crystal; system; theory; remark; result
a free-standing (001) film of 6 cation layers cut from polar orthorhombic (Pca21) HfO2; polar axis c, with 1 NH3 taken up on each face per 26 Å² cell, faces named by its polarization as cut; r2SCAN+rVV10; "not checked against measurements; the film left that phase as it relaxed, and what it became depends on the search"; "percentage change from bulk in the separation of cation layers 1 and 2 (labelled from the positively polarised face) -10.2 %; percentage change from bulk in the separation of cation layers 2 and 3 (labelled from the positively polarised face) 12.1 %; percentage change from bulk in the separation of cation layers 3 and 4 (labelled from the positively polarised face) -9.2 %; percentage change from bulk in the separation of cation layers 4 and 5 (labelled from the positively polarised face) 12.1 %; percentage change from bulk in the separation of cation layers 5 and 6 (labelled from the positively polarised face) -10.2 %"
unsupported 6-cation-layer ZrO2 (100) slab cleaved from the monoclinic P21/c phase; each surface carrying 2 added HCl per 28 Å²; r2SCAN+rVV10; not checked against measurements; "surface relaxation of the metal-layer spacing d_1,2 compared with the bulk crystal (first layer outermost, mean of both surfaces) -0.6 %; surface relaxation of the metal-layer spacing d_2,3 compared with the bulk crystal (first layer outermost, mean of both surfaces) -0.1 %; surface relaxation of the metal-layer spacing d_3,4 compared with the bulk crystal (first layer outermost, mean of both surfaces) 0.0 %"
free-standing (110) slab of polar orthorhombic (Pca21) Hf0.5Zr0.5O2 with 7 cation layers; polar c axis, layer-by-layer Hf/Zr ordering, no adsorbates; r2SCAN+rVV10; this method missed its lab check; "(d_1,2 − d_bulk)/d_bulk for cation planes numbered from the face with higher E_vac -11.1 %; (d_2,3 − d_bulk)/d_bulk for cation planes numbered from the face with higher E_vac 5.9 %; (d_3,4 − d_bulk)/d_bulk for cation planes numbered from the face with higher E_vac -0.6 %; (d_4,5 − d_bulk)/d_bulk for cation planes numbered from the face with higher E_vac -2.8 %; (d_5,6 − d_bulk)/d_bulk for cation planes numbered from the face with higher E_vac 7.1 %; (d_6,7 − d_bulk)/d_bulk for cation planes numbered from the face with higher E_vac -17.0 %"